Calculated properties

At the DD-r2SCAN level, the complex formed by Be incorporated on the Si sublattice and Ti incorporated on the Si sublattice in 4H-carborundum (space group P63mc) (first defect on the hexagonal (h) and second on the cubic (k) Si site, net magnetic moment 2 μB when the charge is 0 and 1 μB when it is -1) (remark: the spin is unsure; such values missed their lab check) shows an energy released on relaxing charge state 0 from the equilibrium geometry of charge state -1 to its own of 0.34 eV, a S (q = 0, from the q = -1 geometry) of 6.5, an effective phonon frequency ħΩ for charge state 0 in the 0/-1 configuration coordinate diagram of 44 meV, an energy released on relaxing charge state -1 from the equilibrium geometry of charge state 0 to its own of 0.55 eV, a S (q = -1, from the q = 0 geometry) of 7.2 and an effective phonon frequency ħΩ for charge state -1 in the 0/-1 configuration coordinate diagram of 72 meV.